Simulation summary

Pd7SnGe2 (I4/mmm) was studied in DFT-PBEsol (remark: without LO-TO splitting), where its highest phonon wavenumber at q = 0 (without LO–TO splitting) equals 245 1/cm.